DFT results

Task: estimate the G0W0@r²SCAN result for BaSiB₂O₆ (No. 1) (start: r²SCAN).
Answer: minimum over k of Ec(k) − Ev(k) in r2SCAN-based G0W0 8.96 eV and minimum direct gap minus fundamental gap from G0W0 on top of r2SCAN 0.12 eV

Q: What does PBE0 give for NaPO₂F₂ (No. 62)?
A: The atomic volume is 15.1 Å3/atom.

Task: estimate the r²SCAN result for LiRb₃O₂ (No. 136).
Answer: atomic volume 23.4 Å3/atom

Q: What does r²SCAN give for potassium trifluorostannate(II) (No. 62) (no spin)?
A: The formation energy from the elements is -2.55 eV per atom.

Task: estimate the r²SCAN result for RbTa(PO4)2 (C2/m).
Answer: magnetization M 0.00 μB/atom

Q: What does r²SCAN+U+rVV10 give for Ti₄ScCl₁₀ (No. 1)?
A: The maximum local moment m_max is 1.71 Bohr magnetons, the volume magnetization μ0M is 0.00 T and the energetic preference for ferromagnetism over the lowest-lying alternative ordering is -34 meV per magnetic atom.

Task: estimate the r²SCAN result for CsFeC₂O₆ (No. 148).
Answer: maximum local moment m_max 3.96 Bohr magnetons, volume magnetization μ0M 0.00 T and energetic preference for ferromagnetism over the lowest-lying alternative ordering -31.1 meV per magnetic atom

Q: What does GGA-PBE give for double perovskite OsNiLa₂O₆?
A: The formation energy from the elements is -2.12 eV per atom.

Task: estimate the r²SCAN result for TaMnB (Pnma).
Answer: ρ 12.07 g/cm3, energy above the convex hull of competing phases 53 meV atom⁻¹, energy of cohesion 6.33 eV per atom and density of states at the Fermi energy 0.54 per eV per atom

Task: estimate the GGA-PBE result for TiLaCsO₄ (No. 129).
Answer: magnetization M 0.00 μB/atom

Task: estimate the GGA-PBE result for Cs7Au3Sn4 (P-43m).
Answer: formation energy from the elements -0.20 eV per atom

Q: What does r²SCAN give for Na2AuH3 (R-3m)?
A: The ρ is 4.83 g/cm3 and the energy of cohesion is 2.35 eV per atom.

Task: estimate the r²SCAN result for Os₃WZr₃Si₂ (No. 189).
Answer: atomic volume 16.7 Å3/atom

Q: What does HSE give for caesium hexafluorohafnate (No. 63)?
A: The calculated band-gap energy is 8.87 eV.

Task: estimate the r²SCAN+rVV10 result for Bi₂TmO₄Cl (No. 123).
Answer: ρ 8.82 g/cm3 and energy above the convex hull of competing phases -73 meV atom⁻¹

Task: estimate the r²SCAN result for PbEu (No. 123).
Answer: ρ 9.54 g/cm3, energy of cohesion 3.21 eV per atom and density of states at the Fermi energy 0.42 per eV per atom